CaNd3Sc4Te8 (R3m), (11-20) surface | r2SCAN | WF: 3.1 eV